Computed values

r2SCAN+rVV10 gives monoclinic CdTlNaCl$_4$ in #11 a mean Bader charge (Na) of 0.89 e, a mean Bader charge (Tl) of 0.78 e, a mean Bader charge (Cd) of 1.13 e and a mean Bader charge (Cl) of -0.70 e.

r2SCAN+U+rVV10 predicts that triclinic molybdenum pentachloride in #2 has a mean Bader charge (Mo) of 2.13 e and a mean Bader charge (Cl) of -0.43 e.

r2SCAN gives tetragonal SnAl$_2$Ti$_5$ in #139 a mean Bader charge (Ti) of 0.68 e, a mean Bader charge (Al) of -0.85 e and a mean Bader charge (Sn) of -1.71 e.

r2SCAN+rVV10 gives rhombohedral Pu$_3$PaNa$_3$Te$_8$ in #166 a mean Bader charge (Na) of 0.85 e, a mean Bader charge (Pa) of 1.92 e, a mean Bader charge (Pu) of 1.61 e and a mean Bader charge (Te) of -1.16 e.

r2SCAN+rVV10 gives tetragonal Sc$_2$BaP$_2$ in #139 a mean Bader charge (Ba) of 1.31 e, a mean Bader charge (Sc) of 1.42 e and a mean Bader charge (P) of -2.07 e.

r2SCAN predicts that SrZrPd2 in P4/mmm has a mean Bader charge (Sr) of 1.27 e, a mean Bader charge (Zr) of 1.66 e and a mean Bader charge (Pd) of -1.46 e.

r2SCAN predicts that tetragonal CdPd$_2$Sm$_2$ in #127 has a mean Bader charge (Sm) of 1.50 e, a mean Bader charge (Pd) of -1.27 e and a mean Bader charge (Cd) of -0.46 e.

r2SCAN predicts that tetragonal Ru$_2$FeHf$_3$ in #123 has a mean Bader charge (Hf) of 1.47 e, a mean Bader charge (Fe) of -1.23 e and a mean Bader charge (Ru) of -1.60 e.

r2SCAN gives delafossite CuSmO$_2$ a mean Bader charge (Sm) of 2.19 e, a mean Bader charge (Cu) of 0.53 e and a mean Bader charge (O) of -1.36 e.

r2SCAN+rVV10 predicts that monoclinic InK$_3$Rb$_2$I$_6$ in #12 has a mean Bader charge (Rb) of 0.82 e, a mean Bader charge (K) of 0.83 e, a mean Bader charge (In) of 0.64 e and a mean Bader charge (I) of -0.79 e.

r2SCAN gives orthorhombic Pd$_2$BaGe in #63 a mean Bader charge (Ba) of 1.26 e, a mean Bader charge (Pd) of -0.61 e and a mean Bader charge (Ge) of -0.05 e.

r2SCAN gives trigonal Ru$_2$KO$_6$ in #162 a mean Bader charge (K) of 0.90 e, a mean Bader charge (Ru) of 2.17 e and a mean Bader charge (O) of -0.87 e.

r2SCAN+rVV10 predicts that monoclinic C$_{10}$H$_8$CdN$_2$O$_2$S$_2$ in #14 has a mean Bader charge (N) of -0.74 e, a mean Bader charge (H) of 0.10 e, a mean Bader charge (Cd) of 1.17 e, a mean Bader charge (C) of 0.12 e, a mean Bader charge (O) of -0.70 e and a mean Bader charge (S) of -0.15 e.

r2SCAN+U gives Ti17O24N6 in C2 a mean Bader charge (Ti) of 2.29 e, a mean Bader charge (O) of -1.24 e and a mean Bader charge (N) of -1.54 e.

r2SCAN predicts that Y2TiGe2 in P4/mbm has a mean Bader charge (Y) of 1.53 e, a mean Bader charge (Ti) of 0.50 e and a mean Bader charge (Ge) of -1.78 e.

r2SCAN predicts that tetragonal BiHf$_8$ in #139 has a mean Bader charge (Hf) of 0.19 e and a mean Bader charge (Bi) of -1.37 e.